Computed values

1. monoclinic ordered In2S1.5Te1.5 (space group #12): PBE+D3(BJ) (remark: doubtful: the result may have an error that comes from the set-up or the analysis) avg. 1NN shell distance (In site) 2.767 Å